{"formula": "non-crystalline InGaZnO4 formed by cooling at 3 kelvin per picosecond", "case": "O atom (of a hydroxyl; neighbours Zn at 1.96 Å (which has 4 O), In at 2.17 Å (6 O); H at 0.983 Å; 0.98 Å from the defect) at interstitial H (charge +1; as a hydroxyl; nearest metals Zn at 2.3 Å, Ga at 2.4 Å, In at 2.5 Å, In at 2.8 Å and Zn at 3.0 Å)", "xc": "r2SCAN with a full core hole", "remark": "such values missed their lab check; a learned potential made the glass; includes a lasting rearrangement of the glass", "E_onset(with defect) − E_onset(without defect) for the same atom's O K-edge absorption [eV]": 1.39, "E_centroid(with defect) − E_centroid(without defect) for the same atom's O K-edge absorption [eV]": 0.54}